DFT results

formula  case  functional  remark  result
a free-standing (11-20) film of 10 cation layers cut from wurtzite (P63mc) GaN  in-plane lattice relaxed, with areas as cut, bare  r2SCAN+rVV10  not checked against measurements  mean d(M–N_3c) at the surface 1.87 Å; average Bader charge of surface N_3c -1.53 e
10-cation-layer free-standing (0001) slab of hexagonal wurtzite AlN (P63mc)  2×2 cell, with 3 × (OH⁻ added on the positive face and H⁺ added on the negative face) per 33 Å² cell  r2SCAN+rVV10  not checked against measurements  average metal–nitrogen bond distance for N bonded to 3 cations at the negatively poled surface 1.81 Å; mean atoms-in-molecules (AIM) charge per N atom bonded to 3 cations at the negative (P−) polar face -2.36 e; average M–(μ_3-NH) bond length at the P− surface 1.90 Å; mean net charge from Bader analysis of NH with 3 cation neighbours on the polarisation's negative face -1.63 e